DFT results

r2SCAN+rVV10 on rescaled rev-vdW-DF2 geometries run on substitutional Co at a site 2.4 Å below the Al(111) surface (remark: the same calculation in rev-vdW-DF2 missed its lab check on pure metals; a lower magnetic state may have been missed; reference state: a lower magnetic state may have been missed) finished: segregation energy relative to the equivalent site 4.7 Å below the surface (negative if this site is favored) = 0.10 eV
PBEsol on r2SCAN geometries run on hexagonal Ru (ruthenium) [P6₃/mmc, No. 194], Nb solute atom at an Ru lattice site near the I2 SF on (0001) (remark: not checked against measurements) finished: E_seg at the site nearest the fault plane, negative for binding = -0.246 eV
RPBE on r2SCAN geometries run on cubic Cu (copper) [Fm-3m, No. 225], osmium replacing copper at the intrinsic stacking fault on the (111) plane (remark: not checked against measurements) finished: E_seg at the site nearest the fault plane, negative for binding = 0.044 eV, segregation energy at the lowest-energy site near the fault (negative = bound) = -0.011 eV
r2SCAN (VASP) run on cubic GaP (gallium phosphide) [F-43m, No. 216], substitutional Ca solute on the Ga site at a coherent (111) twin boundary, a rotation twin, charge -1 (remark: not checked against measurements; uncertain by about 0.005 eV from the potential step across the fault) finished: dopant segregation energy at the site closest to the fault plane, taken from the side of the polar fault with the lower dopant energy, negative values meaning segregation is favored = -0.058 eV, minimum segregation energy over sites near the planar fault, for the side of the polar fault on which the defect has the lower energy, negative if bound to the fault = -0.126 eV
PBEsol on rescaled r2SCAN geometries (VASP) run on SiC [F-43m], Ge on C's site at the intrinsic stacking fault on (111), charge 0 (remark: not checked against measurements) finished: E_seg at the site nearest the fault plane, negative for binding = -0.039 eV
DFT (r2SCAN) run on cubic RuAl (ruthenium aluminide) [Pm-3m, No. 221], Hf substituting for Ru at the unstable stacking fault for [001] slip on the (110) plane (remark: not checked against measurements; the reference site may not be converged; this method probably overstates the magnetism; the straight path's top, though a path that relaxes sideways is lower) finished: E_seg at the site nearest the fault plane, negative for binding = -0.267 eV
HSE06 on r2SCAN geometries run on hexagonal GaN (gallium nitride) [P6₃mc, No. 186], Cd_Ga at the (0001) extrinsic stacking fault, charge -1 (remark: not checked against measurements) finished: dopant segregation energy at the site closest to the fault plane, taken from the side of the polar fault with the lower dopant energy, negative values meaning segregation is favored = 0.185 eV, minimum segregation energy over sites near the planar fault, for the side of the polar fault on which the defect has the lower energy, negative if bound to the fault = 0.008 eV
HSE06 on r2SCAN geometries (VASP) run on InAs [F-43m], Sb on In's site at the intrinsic stacking fault on (111), charge 0 (remark: not checked against measurements) finished: E_seg at the site nearest the fault plane, negative for binding = -0.076 eV